Al2CS (space group I-42d, No. 122) by MS2 → volume per atom 15.2 Å³/atom
lutetium gold silicide LuAuSi (space group P-6m2, No. 187) by MS0 → calculated E_gap 0.00 eV
ordered KO4I0.5Br0.5 (space group I-4m2, No. 119) by MACE-MPA-0+D3(BJ) (machine-learned potential) (remark: without LO-TO splitting) → highest phonon wavenumber at q = 0 (without LO–TO splitting) 838 cm^-1
ordered In0.375Ga0.625Se0.625S0.375 (space group P3m1, No. 156), under an applied pressure of 0.5 GPa by HSE06+D3 → change in cell volume -2.027 %